Computed values

At the HSE06 level, K2HgSe (space group Fm-3m) shows a ρ of 4.586 g/cm^3, a mean nearest-neighbor separation of 3.478 Å, a lattice parameter along the a axis of 8.032 Å and a mean distance between the potassium site and the 8 closest atoms of 3.478 Å.

According to r2SCAN, Nb3Cu2 (space group I4/mmm) has a ρ of 8.615 g/cm^3, a mean nearest-neighbor separation of 2.679 Å, a lattice parameter along the a axis of 3.285 Å, a unit-cell edge length c of 14.49 Å and a mean distance between the niobium site and the 14 closest atoms of 2.946 Å.